With DD-PBE0 on HSE06 geometries, we obtain for Tc replacing Ga in InGaZnO$_{4}$ in P2/m, no. 10 (Ga and Zn ordered in rows, charge +1, spin 3/2, about Cs symmetry, nucleus: Zn with 4 O at 1.96 to 2.02 Å, 3.41 Å from the atom with the most spin, mean of 2 alike) a zinc-67 nuclear quadrupole coupling constant (NQCC) of 10.0 MHz and a Voronoi spin population of the atom of 0.006 electrons.

With r2SCAN+rVV10, we obtain for the band of the bend of OH bonded to two Hf (the 3rd highest in wavenumber of 4 such; 4 modes per cell) at the reacting site after the step O-H* + HfCl4 → O-HfCl3* + HCl on hydroxylated m-HfO₂(001) surface at a bridging OH coverage of 7.6 nm⁻² (computational cell 1.1 nm² in area) (remark: not checked against measurements; the product may have lower forms) an integrated IR absorption intensity per cell, polarised along the surface normal of 13 km/mol.

With rev-vdW-DF2, we obtain for MoBr₄ on NH/Mo(110) at a precoverage of 10.7 NH/nm² (slab area 1.12 × 10⁻¹⁴ cm² per cell) (remark: an adsorbed state may be short-lived) a nearest-neighbor distance from adsorbate Mo to surface Mo of 2.64 Å, a d_min(Br–Mo), adsorbate Br to surface Mo of 2.65 Å and a maximum Mo-Br bond length within the adsorbate of 2.83 Å.

Calculations on an O atom (neighbours Zn at 1.99 Å (which has 5 O), In at 2.15 Å (6 O), In at 2.16 Å (5 O); 3.19 Å from the defect) at an O vacancy with one H 3.6 Å away (charge 0; as H on metal; the missing O was bonded to 1 In, 1 Ga and 2 Zn; the metals nearest to the vacant site are In at 2.0 Å, In at 2.0 Å, Zn at 2.1 Å, Ga at 2.6 Å and Zn at 3.3 Å) in amorphous InGaZnO_x (In/Ga/Zn molar ratio 1/1/2) with r2SCAN meta-GGA (remark: a learned potential made the glass; it may ionize in a larger cell; this form is never the stable one in HSE06) yield a s-like net spin within the atom's PAW radius of 0.005 electrons and a p-orbital spin population in the atom's PAW sphere of 0.035 electrons.

Calculations on gold replacing silicon (Au_Si) in zincblende SiGe in F4̄3m (ordered compound, not a random alloy, M_tot(q = -1) = 0 μB, M_tot(q = -2) = 1 μB) with HISS (remark: the spin is unsure; the same atoms are lower as another defect; such values missed their lab check) yield a vertical PL energy, conduction band electron captured by the defect at q = -1 of 0.12 eV, a vertical photoionisation energy for electron release from charge state -2 of 0.35 eV, an Eem for hole capture at q = -2 (vertical, if radiative) of 1.00 eV and a Franck-Condon photoionization energy for hole release from charge -1 of 1.23 eV.

With r2SCAN-D4/SMD//B3LYP-D4, we obtain for the oxidation of the Ge–Ge bond in the Ge model cluster GeH₂(GeH₃)-GeH₃ by aqueous H₂O₂ (oxidation by a one-step mechanism, 1 mol dm⁻³ etchant, 3 explicit water molecules added) (remark: this method missed its lab check) a GTS − G_reactants (separated reactants) for making 2 Ge-O bonds and breaking Ge-Ge and O-O, at 25 °C of 140.0 kJ mol⁻¹.

Calculations on the band of the Pt-O stretch of O bonded to Pt and Ru (mixed with the symmetric Pt-O stretch of O bonded to three Pt; 2 modes per cell) at the reacting site after the step RuO4 → RuO3* + O* on bare Pt(111) (1.1 nm² cell) with DFT (PBEsol) (remark: not checked against measurements; the product may have lower forms) yield an integrated IR absorption intensity per cell, polarised along the surface normal of 1.7 km/mol.

With DFT (PBEsol), we obtain for anatase TiO2 with 1 Sc for Ti and 1 Sb for Ti in 16 formula units (lowest arrangement found, stress-free) (remark: the same calculation in r2SCAN+rVV10 missed its lab check; these methods wrongly put other TiO2 phases below rutile) a relative phase energy E − E(rutile) of -41.0 meV per formula unit.

With r2SCAN meta-GGA, we obtain for vacancy-mediated migration of tin in NiAl (nickel monoaluminide) in Pm3̄m (begun from Sn on an Ni site and an Ni vacancy, lowest pair configuration with Sn relocated to an Al site) (remark: not checked against measurements; an upper bound; activation energies built on it missed their lab check) a 3D migration barrier of 2.69 eV and a peak energy of the highest impurity–vacancy exchange step, measured from the most strongly bound impurity–vacancy pair of 1.49 eV.

Calculations on the reactant adduct in the vapor-phase ligand-exchange step WH₃Cl₂ + AlH₃ → WH₄Cl + AlH₂Cl (total electron spin 1/2) with ωB97X-D3(BJ) yield a r_W–Cl (bond cleaved in the reaction) of 2.26 Å, a Mayer bond order of the reaction's scissile W–Cl bond of 1.14, a r_Al–H (bond cleaved in the reaction) of 1.73 Å, a Mayer bond order of the reaction's scissile Al–H bond of 0.42, a W-H internuclear distance for the bond formed in going from reactants to products of 1.84 Å and a Mayer bond order of the new W–H bond made by the reaction of 0.51.

Calculations on an O atom (bonded to 3 In and 1 Ga; 2.69 Å from the defect) at interstitial H (charge -1; as a hydroxyl; nearest metals Ga at 2.4 Å, In at 2.5 Å, Ga at 2.5 Å, Zn at 2.6 Å and Zn at 2.6 Å) in amorphous InGaZnO_x (In/Ga/Zn molar ratio 5/1/6) with r2SCAN meta-GGA (remark: such values missed their lab check; a learned potential made the glass; it may ionize in a larger cell; metals trap two of the electrons, and in HSE06 such forms are almost never as stable as charge +1; includes a lasting rearrangement of the glass) yield a ¹⁷O quadrupole coupling constant (C_Q) of 1.92 MHz and a quadrupole asymmetry parameter η of 0.56.

With r2SCAN ΔSCF, we obtain for germanium replacing yttrium complexed with a vacancy on the oxygen sublattice (Ge_Y–V_O) in cubic yttrium oxide (charge -3, on the Y site with 6 O at 2.25 to 2.33 Å, atom: Y with 5 O at 2.26 to 2.33 Å and 1 Ge at 2.81 Å, 2.4 Å from the defect) (remark: such values missed their lab check, which had only other elements) an Y 3d binding energy shift with respect to the corresponding site in the pristine bulk of -1.46 eV, a ΔEB(Y 3d) relative to the perfect-crystal Y site average of -1.38 eV, an initial-state component of the yttrium 3d XPS chemical shift, referenced to the same crystallographic site in the defect-free host of -0.78 eV and a final-state contribution to the Y 3d core-level shift relative to the same site in the perfect crystal of -0.68 eV.